Relaxed structures from a DFT study of S on Ge's site at the 30° Shockley partial in Ge (Fd-3m)

They can include metastable forms and reference structures, such as a clean host or a free molecule. Learned potentials proposed many of the starting structures, and made any amorphous part.

The defect in the perfect supercell (Ge575S, charge +1, net moment 1 μB), relaxed in r2SCAN:
576
Lattice="20.8635 -19.6703 0 20.8635 19.6703 0 0 0 16.0607" pbc="T T T"
Ge 20.864 -17.21 0.001
Ge 23.182 -16.392 0.001
Ge 16.227 -13.932 0.001
Ge 23.18 -13.933 0.001
Ge 18.545 -13.113 0.001
Ge 25.499 -13.115 0.001
Ge 11.59 -10.655 0.001
Ge 18.544 -10.655 0.001
Ge 25.496 -10.656 0
Ge 13.908 -9.835 0.001
Ge 20.862 -9.835 0.001
Ge 27.816 -9.838 0.003
Ge 13.908 -7.377 0.001
Ge 20.861 -7.377 0
Ge 9.272 -6.557 0.001
Ge 16.226 -6.557 0.001
Ge 23.179 -6.556 0.001
Ge 30.137 -6.542 0.022
Ge 9.272 -4.099 0.001
Ge 16.226 -4.099 0.001
Ge 23.177 -4.098 0.001
Ge 30.12 -4.087 0.002
Ge 37.1 -4.088 0.012
Ge 4.638 -3.278 0.001
Ge 11.59 -3.28 0.001
Ge 18.543 -3.279 0.001
Ge 25.494 -3.275 0.002
Ge 32.44 -3.284 0.023
Ge 4.636 -0.82 0.001
Ge 11.59 -0.822 0.001
Ge 18.544 -0.82 0.001
Ge 25.496 -0.818 0.001
Ge 39.412 -0.815 0.002
Ge 0.003 0.002 0.001
Ge 6.954 -0.002 0.001
Ge 13.908 -0.003 0.001
Ge 20.861 0 0.001
Ge 27.813 0.003 0.002
Ge 34.774 0.002 0.003
Ge 6.953 2.457 0.001
Ge 13.908 2.455 0.001
Ge 20.863 2.458 0.001
Ge 27.816 2.461 0.001
Ge 34.772 2.462 0
Ge 9.271 3.274 0.001
Ge 16.226 3.275 0.002
Ge 23.18 3.279 0.001
Ge 30.134 3.279 0.001
Ge 37.091 3.279 0.001
Ge 9.269 5.732 0.002
Ge 16.229 5.733 0.003
Ge 23.182 5.737 0.001
Ge 30.136 5.738 0.001
Ge 11.589 6.544 0.002
Ge 18.547 6.553 0.001
Ge 25.499 6.557 0.001
Ge 32.453 6.557 0.001
Ge 11.584 9.002 0.012
Ge 18.551 9.011 0.004
Ge 25.5 9.015 0.001
Ge 20.867 9.834 0.001
Ge 27.818 9.835 0.001
Ge 20.868 12.292 0.003
Ge 27.818 12.293 0.001
Ge 23.184 13.114 0.002
Ge 23.184 15.572 0.002
Ge 18.556 16.397 0.002
Ge 13.951 12.262 0.074
Ge 19.705 -16.39 2.009
Ge 19.704 -13.932 2.008
Ge 26.656 -13.936 2.009
Ge 15.068 -13.113 2.008
Ge 22.022 -13.113 2.008
Ge 15.067 -10.655 2.008
Ge 22.021 -10.655 2.008
Ge 28.971 -10.66 2.011
Ge 10.431 -9.835 2.008
Ge 17.385 -9.835 2.008
Ge 24.339 -9.835 2.009
Ge 10.431 -7.377 2.009
Ge 17.385 -7.377 2.008
Ge 24.34 -7.377 2.006
Ge 31.288 -7.386 2.021
Ge 12.749 -6.557 2.008
Ge 19.703 -6.556 2.008
Ge 26.659 -6.555 2.008
Ge 33.593 -6.543 2.022
Ge 5.796 -4.099 2.009
Ge 12.749 -4.099 2.009
Ge 19.702 -4.098 2.009
Ge 26.653 -4.097 2.009
Ge 33.619 -4.088 2.021
Ge 8.114 -3.28 2.009
Ge 15.067 -3.28 2.008
Ge 22.019 -3.277 2.009
Ge 28.968 -3.273 2.016
Ge 35.936 -3.27 2.016
Ge 1.16 -0.819 2.009
Ge 8.113 -0.821 2.009
Ge 15.067 -0.821 2.009
Ge 22.02 -0.819 2.009
Ge 28.973 -0.815 2.009
Ge 35.934 -0.813 2.011
Ge 3.478 0 2.009
Ge 10.431 -0.003 2.009
Ge 17.384 -0.001 2.009
Ge 24.337 0.001 2.009
Ge 31.293 -0.002 2.009
Ge 38.253 0.004 2.01
Ge 3.476 2.458 2.009
Ge 10.43 2.455 2.009
Ge 17.386 2.457 2.009
Ge 24.339 2.46 2.009
Ge 31.295 2.459 2.006
Ge 38.251 2.462 2.009
Ge 5.795 3.276 2.009
Ge 12.749 3.273 2.009
Ge 19.703 3.277 2.009
Ge 26.657 3.28 2.009
Ge 33.612 3.28 2.009
Ge 12.749 5.731 2.011
Ge 19.706 5.735 2.01
Ge 26.658 5.738 2.009
Ge 33.613 5.738 2.008
Ge 8.111 6.552 2.01
Ge 15.066 6.553 2.007
Ge 22.023 6.556 2.009
Ge 28.976 6.557 2.009
Ge 15.072 9.017 2.014
Ge 22.024 9.014 2.01
Ge 28.977 9.015 2.009
Ge 10.425 9.828 2.016
Ge 17.388 9.833 2.008
Ge 24.342 9.835 2.009
Ge 17.385 12.289 2.014
Ge 24.341 12.293 2.01
Ge 19.707 13.116 2.007
Ge 26.659 13.113 2.009
Ge 19.709 15.573 2.011
Ge 22.026 16.393 2.009
Ge 20.864 -17.211 4.016
Ge 23.181 -16.392 4.016
Ge 16.227 -13.931 4.016
Ge 23.18 -13.934 4.016
Ge 18.545 -13.113 4.016
Ge 25.498 -13.115 4.016
Ge 11.591 -10.655 4.016
Ge 18.544 -10.655 4.016
Ge 25.496 -10.657 4.016
Ge 13.909 -9.835 4.016
Ge 20.862 -9.835 4.016
Ge 27.813 -9.837 4.018
Ge 13.909 -7.377 4.016
Ge 20.863 -7.377 4.015
Ge 27.813 -7.379 4.017
Ge 9.272 -6.557 4.016
Ge 16.226 -6.557 4.016
Ge 23.18 -6.556 4.015
Ge 30.128 -6.553 4.022
Ge 9.272 -4.099 4.016
Ge 16.226 -4.099 4.016
Ge 23.178 -4.098 4.016
Ge 30.132 -4.096 4.018
Ge 37.095 -4.096 4.02
Ge 4.637 -3.279 4.016
Ge 11.59 -3.28 4.016
Ge 18.543 -3.278 4.016
Ge 25.495 -3.277 4.017
Ge 32.448 -3.272 4.023
Ge 4.636 -0.821 4.016
Ge 11.59 -0.822 4.016
Ge 18.544 -0.82 4.016
Ge 25.497 -0.818 4.016
Ge 32.454 -0.815 4.017
Ge 39.411 -0.817 4.017
Ge 0.002 0.002 4.016
Ge 6.954 -0.002 4.016
Ge 13.908 -0.002 4.016
Ge 20.861 0 4.016
Ge 27.814 0.003 4.017
Ge 34.772 0.004 4.018
Ge 6.953 2.456 4.016
Ge 13.908 2.456 4.017
Ge 20.862 2.458 4.017
Ge 27.817 2.461 4.016
Ge 34.773 2.462 4.016
Ge 9.271 3.275 4.016
Ge 16.225 3.277 4.016
Ge 23.18 3.279 4.016
Ge 30.135 3.279 4.015
Ge 37.091 3.281 4.016
Ge 9.27 5.733 4.017
Ge 16.227 5.736 4.016
Ge 23.181 5.737 4.017
Ge 30.136 5.737 4.015
Ge 11.588 6.551 4.017
Ge 18.544 6.555 4.016
Ge 25.499 6.557 4.016
Ge 32.454 6.557 4.016
Ge 11.589 9.009 4.02
Ge 18.547 9.014 4.018
Ge 25.5 9.015 4.017
Ge 13.905 9.833 4.017
Ge 20.864 9.835 4.016
Ge 27.818 9.835 4.016
Ge 13.915 12.289 4.017
Ge 20.864 12.293 4.017
Ge 27.818 12.293 4.016
Ge 16.227 13.117 4.018
Ge 23.182 13.114 4.016
Ge 23.183 15.572 4.017
Ge 18.549 16.395 4.017
Ge 19.705 -16.39 6.024
Ge 19.703 -13.932 6.024
Ge 26.656 -13.936 6.023
Ge 15.068 -13.112 6.024
Ge 22.021 -13.113 6.024
Ge 15.068 -10.654 6.023
Ge 22.02 -10.655 6.023
Ge 28.973 -10.659 6.023
Ge 10.431 -9.835 6.024
Ge 17.386 -9.835 6.023
Ge 24.337 -9.835 6.023
Ge 10.432 -7.377 6.024
Ge 17.386 -7.377 6.023
Ge 24.337 -7.378 6.023
Ge 31.293 -7.38 6.023
Ge 12.75 -6.558 6.024
Ge 19.703 -6.556 6.023
Ge 26.653 -6.555 6.023
Ge 33.608 -6.553 6.024
Ge 5.796 -4.099 6.024
Ge 12.749 -4.099 6.024
Ge 19.702 -4.098 6.023
Ge 26.654 -4.098 6.023
Ge 33.615 -4.096 6.023
Ge 8.114 -3.28 6.024
Ge 15.067 -3.279 6.024
Ge 22.02 -3.278 6.023
Ge 28.971 -3.274 6.023
Ge 35.931 -3.273 6.024
Ge 1.16 -0.819 6.024
Ge 8.113 -0.821 6.024
Ge 15.067 -0.821 6.024
Ge 22.02 -0.82 6.023
Ge 28.975 -0.817 6.023
Ge 35.933 -0.816 6.023
Ge 3.478 0 6.024
Ge 10.431 -0.003 6.024
Ge 17.384 -0.001 6.024
Ge 24.337 0.001 6.023
Ge 31.291 0.004 6.023
Ge 38.251 0.003 6.024
Ge 3.476 2.458 6.024
Ge 10.431 2.456 6.024
Ge 17.385 2.459 6.024
Ge 24.34 2.459 6.023
Ge 31.295 2.462 6.023
Ge 38.25 2.461 6.024
Ge 5.794 3.276 6.024
Ge 12.748 3.275 6.024
Ge 19.703 3.278 6.024
Ge 26.657 3.28 6.023
Ge 33.612 3.281 6.023
Ge 12.749 5.733 6.024
Ge 19.704 5.737 6.024
Ge 26.658 5.738 6.024
Ge 33.613 5.739 6.023
Ge 8.111 6.553 6.024
Ge 15.066 6.554 6.024
Ge 22.022 6.557 6.024
Ge 28.977 6.556 6.023
Ge 15.07 9.013 6.024
Ge 22.023 9.015 6.024
Ge 28.977 9.015 6.024
Ge 10.426 9.833 6.023
Ge 17.386 9.835 6.024
Ge 24.34 9.835 6.024
Ge 17.388 12.292 6.025
Ge 24.34 12.293 6.024
Ge 19.705 13.115 6.024
Ge 26.659 13.113 6.024
Ge 19.707 15.573 6.024
Ge 22.025 16.393 6.024
Ge 20.863 -17.211 8.031
Ge 23.181 -16.392 8.031
Ge 16.227 -13.931 8.031
Ge 23.18 -13.934 8.031
Ge 18.545 -13.112 8.031
Ge 25.497 -13.115 8.031
Ge 11.591 -10.655 8.031
Ge 18.544 -10.654 8.031
Ge 25.496 -10.657 8.03
Ge 13.909 -9.835 8.031
Ge 20.862 -9.835 8.031
Ge 27.813 -9.837 8.029
Ge 13.909 -7.377 8.031
Ge 20.862 -7.377 8.031
Ge 27.812 -7.379 8.029
Ge 9.273 -6.558 8.031
Ge 16.227 -6.557 8.031
Ge 23.179 -6.556 8.031
Ge 30.127 -6.553 8.022
Ge 9.272 -4.099 8.031
Ge 16.226 -4.099 8.031
Ge 23.178 -4.098 8.031
Ge 30.132 -4.096 8.028
Ge 37.095 -4.095 8.028
Ge 4.637 -3.279 8.031
Ge 11.59 -3.28 8.031
Ge 18.543 -3.279 8.031
Ge 25.495 -3.276 8.03
Ge 32.447 -3.272 8.023
Ge 4.636 -0.821 8.031
Ge 11.59 -0.822 8.031
Ge 18.544 -0.82 8.031
Ge 25.497 -0.818 8.03
Ge 32.454 -0.814 8.029
Ge 39.411 -0.817 8.03
Ge 0.002 0.002 8.031
Ge 6.954 -0.002 8.031
Ge 13.908 -0.002 8.031
Ge 20.861 0 8.031
Ge 27.814 0.003 8.03
Ge 34.772 0.005 8.029
Ge 6.953 2.457 8.031
Ge 13.908 2.456 8.031
Ge 20.863 2.458 8.031
Ge 27.816 2.461 8.031
Ge 34.773 2.463 8.03
Ge 9.271 3.275 8.031
Ge 16.225 3.278 8.032
Ge 23.18 3.279 8.031
Ge 30.134 3.279 8.031
Ge 37.091 3.281 8.031
Ge 9.27 5.733 8.03
Ge 16.226 5.738 8.032
Ge 23.182 5.737 8.031
Ge 30.136 5.738 8.031
Ge 11.588 6.551 8.03
Ge 18.544 6.556 8.032
Ge 25.499 6.557 8.031
Ge 32.454 6.557 8.031
Ge 11.589 9.009 8.027
Ge 18.546 9.014 8.031
Ge 25.5 9.015 8.031
Ge 13.905 9.833 8.031
Ge 20.864 9.835 8.032
Ge 27.818 9.834 8.031
Ge 13.914 12.289 8.032
Ge 20.862 12.293 8.033
Ge 27.818 12.293 8.031
Ge 16.227 13.117 8.031
Ge 23.181 13.114 8.032
Ge 23.183 15.572 8.031
Ge 18.549 16.395 8.03
Ge 19.705 -16.39 10.039
Ge 19.704 -13.932 10.039
Ge 26.656 -13.936 10.038
Ge 15.068 -13.113 10.039
Ge 22.022 -13.113 10.039
Ge 15.067 -10.655 10.039
Ge 22.02 -10.655 10.039
Ge 28.97 -10.66 10.036
Ge 10.431 -9.835 10.039
Ge 17.385 -9.835 10.039
Ge 24.339 -9.835 10.038
Ge 10.432 -7.377 10.039
Ge 17.385 -7.377 10.039
Ge 24.339 -7.377 10.039
Ge 31.285 -7.386 10.025
Ge 12.749 -6.557 10.039
Ge 19.703 -6.557 10.039
Ge 26.657 -6.554 10.036
Ge 33.59 -6.541 10.026
Ge 5.796 -4.099 10.039
Ge 12.749 -4.099 10.039
Ge 19.702 -4.098 10.039
Ge 26.652 -4.097 10.037
Ge 33.618 -4.086 10.025
Ge 8.114 -3.28 10.039
Ge 15.067 -3.28 10.039
Ge 22.019 -3.278 10.038
Ge 28.967 -3.272 10.03
Ge 35.935 -3.27 10.032
Ge 1.16 -0.819 10.039
Ge 8.113 -0.821 10.039
Ge 15.067 -0.821 10.039
Ge 22.02 -0.82 10.038
Ge 28.973 -0.815 10.037
Ge 35.934 -0.812 10.036
Ge 3.478 0 10.039
Ge 10.431 -0.003 10.039
Ge 17.385 -0.001 10.039
Ge 24.337 0.002 10.038
Ge 31.292 0 10.037
Ge 38.253 0.004 10.037
Ge 3.476 2.458 10.039
Ge 10.43 2.456 10.039
Ge 17.386 2.457 10.039
Ge 24.339 2.459 10.038
Ge 31.295 2.46 10.039
Ge 38.25 2.462 10.038
Ge 5.794 3.276 10.039
Ge 12.749 3.274 10.039
Ge 19.703 3.277 10.039
Ge 26.657 3.28 10.038
Ge 33.612 3.28 10.038
Ge 12.749 5.731 10.036
Ge 19.706 5.735 10.038
Ge 26.659 5.738 10.039
Ge 33.613 5.738 10.039
Ge 8.111 6.552 10.037
Ge 15.065 6.554 10.043
Ge 22.023 6.556 10.039
Ge 28.976 6.557 10.039
Ge 15.07 9.02 10.036
Ge 22.024 9.014 10.038
Ge 28.977 9.015 10.039
Ge 10.424 9.828 10.031
Ge 17.388 9.833 10.041
Ge 24.341 9.835 10.039
Ge 17.382 12.29 10.037
Ge 24.341 12.293 10.039
Ge 19.705 13.116 10.043
Ge 26.659 13.113 10.039
Ge 19.708 15.574 10.037
Ge 22.026 16.393 10.039
Ge 20.864 -17.21 12.046
Ge 23.182 -16.391 12.046
Ge 16.227 -13.932 12.046
Ge 23.18 -13.933 12.046
Ge 18.545 -13.113 12.046
Ge 25.499 -13.115 12.046
Ge 11.591 -10.655 12.046
Ge 18.544 -10.655 12.046
Ge 25.496 -10.656 12.046
Ge 13.908 -9.835 12.046
Ge 20.862 -9.835 12.046
Ge 27.816 -9.837 12.043
Ge 13.908 -7.377 12.046
Ge 20.862 -7.377 12.046
Ge 9.273 -6.558 12.046
Ge 16.226 -6.557 12.046
Ge 23.18 -6.556 12.045
Ge 30.133 -6.541 12.021
Ge 9.272 -4.099 12.046
Ge 16.226 -4.099 12.046
Ge 23.177 -4.098 12.046
Ge 30.119 -4.087 12.044
Ge 37.1 -4.087 12.036
Ge 4.638 -3.279 12.046
Ge 11.59 -3.28 12.046
Ge 18.543 -3.279 12.046
Ge 25.494 -3.275 12.045
Ge 32.438 -3.281 12.022
Ge 4.636 -0.82 12.046
Ge 11.59 -0.822 12.046
Ge 18.544 -0.82 12.046
Ge 25.496 -0.818 12.046
Ge 39.411 -0.815 12.045
Ge 0.003 0.002 12.046
Ge 6.954 -0.002 12.046
Ge 13.908 -0.003 12.046
Ge 20.861 0 12.046
Ge 27.813 0.003 12.045
Ge 34.773 0.002 12.043
Ge 6.953 2.457 12.046
Ge 13.909 2.455 12.046
Ge 20.863 2.458 12.046
Ge 27.816 2.461 12.046
Ge 34.772 2.462 12.046
Ge 9.271 3.274 12.046
Ge 16.226 3.274 12.046
Ge 23.18 3.279 12.046
Ge 30.134 3.279 12.046
Ge 37.091 3.279 12.046
Ge 9.269 5.732 12.045
Ge 16.23 5.732 12.045
Ge 23.182 5.737 12.046
Ge 30.136 5.738 12.046
Ge 11.588 6.543 12.045
Ge 18.547 6.553 12.047
Ge 25.499 6.557 12.046
Ge 32.454 6.557 12.046
Ge 11.582 9.002 12.035
Ge 18.551 9.011 12.045
Ge 25.5 9.015 12.046
Ge 20.867 9.834 12.047
Ge 27.818 9.835 12.046
Ge 13.946 12.266 11.975
Ge 20.868 12.292 12.046
Ge 27.818 12.293 12.046
Ge 23.185 13.114 12.046
Ge 23.184 15.572 12.046
Ge 18.556 16.398 12.046
Ge 27.813 -7.381 12.05
Ge 32.456 -0.814 12.051
Ge 13.899 9.812 12.06
Ge 16.245 13.129 12.061
Ge 31.215 -7.404 14.05
S 33.609 -6.556 14.049
Ge 19.704 -16.392 14.054
Ge 19.703 -13.933 14.054
Ge 26.658 -13.933 14.054
Ge 15.068 -13.113 14.054
Ge 22.022 -13.114 14.054
Ge 15.067 -10.655 14.054
Ge 22.02 -10.655 14.054
Ge 28.971 -10.651 14.054
Ge 10.431 -9.835 14.054
Ge 17.385 -9.835 14.054
Ge 24.338 -9.835 14.054
Ge 10.431 -7.377 14.054
Ge 17.385 -7.377 14.054
Ge 24.337 -7.378 14.054
Ge 12.749 -6.557 14.054
Ge 19.703 -6.556 14.054
Ge 26.655 -6.554 14.053
Ge 5.796 -4.099 14.054
Ge 12.749 -4.099 14.054
Ge 19.702 -4.098 14.054
Ge 26.65 -4.096 14.053
Ge 33.612 -4.014 14.05
Ge 8.114 -3.28 14.054
Ge 15.067 -3.28 14.054
Ge 22.019 -3.278 14.054
Ge 28.965 -3.27 14.054
Ge 35.957 -3.283 14.054
Ge 1.161 -0.818 14.054
Ge 8.113 -0.821 14.054
Ge 15.067 -0.822 14.054
Ge 22.02 -0.819 14.054
Ge 28.972 -0.813 14.054
Ge 35.925 -0.816 14.054
Ge 3.479 0.001 14.054
Ge 10.431 -0.003 14.054
Ge 17.385 -0.002 14.054
Ge 24.337 0.001 14.054
Ge 31.291 0.002 14.054
Ge 38.252 -0.001 14.054
Ge 3.477 2.459 14.054
Ge 10.43 2.455 14.054
Ge 17.386 2.457 14.054
Ge 24.339 2.46 14.054
Ge 31.295 2.462 14.054
Ge 38.248 2.459 14.054
Ge 5.796 3.278 14.054
Ge 12.749 3.272 14.054
Ge 19.704 3.276 14.054
Ge 26.657 3.28 14.054
Ge 33.613 3.28 14.054
Ge 12.749 5.731 14.054
Ge 19.706 5.735 14.054
Ge 26.658 5.738 14.054
Ge 33.613 5.739 14.054
Ge 15.068 6.544 14.054
Ge 8.115 6.554 14.054
Ge 22.023 6.556 14.054
Ge 28.976 6.557 14.054
Ge 15.081 9.003 14.055
Ge 22.025 9.014 14.054
Ge 28.977 9.015 14.054
Ge 10.444 9.812 14.054
Ge 17.395 9.828 14.055
Ge 24.342 9.835 14.054
Ge 17.402 12.285 14.056
Ge 24.342 12.293 14.054
Ge 19.715 13.116 14.055
Ge 26.66 13.113 14.054
Ge 19.709 15.574 14.054
Ge 22.027 16.394 14.054
Ge 27.816 -7.381 16.055
Ge 32.458 -0.817 16.055
Ge 13.902 9.809 16.052
Ge 16.248 13.128 16.052
